Simulation summary

At the HSE06-D3(BJ)//r2SCAN+rVV10 with a CCSD(T) cluster correction level, the etch step (*O)SiF3 + HBr(g) → *OH + SiBrF3(g) (HBr breaking the last Si-O back bond; once the site has reacted with 2 HF) on hydroxylated (101) face of α-cristobalite (SiO2) bearing 4.9 Q³ silanols per nm² (1.63 nm² cell) (remark: r2SCAN+rVV10 missed its lab check on barriers; a higher saddle may lie on the way; the saddle covers only a later part of the step) shows an activation energy from the adsorbed state of 1.36 eV.